Calculated properties

Within r²SCAN, CrMgN₂ (#194) is found to have a largest atomic moment of 0.94 μB, a magnetisation of 0.00 T and a lead of parallel spins over the best other order of -33 meV per magnetic atom.
The (11-21) surface of Ti6NbV7S26 (P-3) was studied in r²SCAN, where its surface energy equals 0.41 J/m2.